First-principles data

Compound & Symmetry & Case & Theory & Remark & Result \\
\hline
hexagonal Y3CuGeS7 & P6_3, no. 173 & V(Ge) & HSE06 & further charges may be stable & charge-state transition level (2+/0) referenced to the VBM 1.05 eV; charge-state transition level (2+/0) under the CBM 1.81 eV \\
orthorhombic Sr3WN4 (strontium tungsten nitride) & Pmn2_1, no. 31 & V(W) & r2SCAN with HSE06 band edges & - & charge-state transition level (3+/2+) referenced to the VBM 0.71 eV \\